Within MACE-MPA-0 (machine-learned potential), Cr2Ti2HfZrN6 (C2) is found to have a formation energy of -1.29 eV atom⁻¹.

Within PBE+D3(BJ), AgPTe3 (C2/m) (remark: doubtful: it includes the strain energy of another functional's geometry) is found to have a formation energy of 0.16 eV atom⁻¹.

CdMgZn2Se4 (P-42m) was studied in DFT (PBE), where its formation energy equals -0.81 eV atom⁻¹.

Within r2SCAN meta-GGA, TlBiTe2 (R-3m) is found to have a formation energy of -0.36 eV atom⁻¹.

Sb2SeTe2 (Pm) was studied in PBE+D3(BJ), where its formation energy equals -0.17 eV atom⁻¹.

BaSr4Ta2Nb2O15 (P3m1) was studied in DFT (PBEsol), where its formation energy equals -3.07 eV atom⁻¹.

GeSi3 (C2/m) was studied in DFT (PBE), where its formation energy equals 0.02 eV atom⁻¹.

Within AM05, Cd4Se3Te (Pmm2) is found to have a formation energy of -0.53 eV atom⁻¹.